underdense amorphous InGaZnO4 of density 5.24 g/cm³, O atom (neighbours Zn at 1.88 Å (which has 4 O), Zn at 1.93 Å (4 O), In at 2.01 Å (5 O); 2.99 Å from the defect) at an O vacancy holding one H (charge +1; as H on metal; the missing O was bonded to 2 In and 2 Zn; nearest metals In at 2.2 Å, Zn at 2.3 Å, Zn at 3.2 Å, In at 3.3 Å and Ga at 3.5 Å) / LAK on r²SCAN geometries (remark: such values missed their lab check; a learned potential made the glass; includes a lasting rearrangement of the glass) / ¹⁷O C_Q: 5.16 MHz / EFG asymmetry parameter η: 0.35